Task: estimate the r²SCAN+rVV10, with polar phonons by Feynman's polaron result for Y2SrTe4 [P2/m, #10].
Answer: electron large-polaron effective mass 0.508 m0 and Fröhlich polaron mass for holes 0.501 m0

Task: estimate the r2SCAN meta-GGA result for PtGeS [Pca21].
Answer: electron large-polaron effective mass 0.250 m0, Fröhlich polaron mass for holes 0.429 m0, dimensionless Fröhlich parameter α (electrons) 0.16, binding energy of the large electron polaron 4.8 meV, Fröhlich coupling constant for holes 0.22 and Fröhlich polaron binding energy for holes 6.6 meV

Task: estimate the r²SCAN, with polar phonons by Feynman's polaron result for Ca2SiC2 [Ibam, #72].
Answer: electron large-polaron effective mass 0.316 m0 and Fröhlich polaron mass for holes 0.322 m0

Q: What does r2SCAN meta-GGA give for Be2ZnN2 [R-3m, #166]?
A: The electron large-polaron effective mass is 0.459 m0, the Fröhlich polaron mass for holes is 1.442 m0, the dimensionless Fröhlich parameter α (electrons) is 0.69, the binding energy of the large electron polaron is 51.9 meV, the Fröhlich coupling constant for holes is 1.07 and the Fröhlich polaron binding energy for holes is 82.6 meV.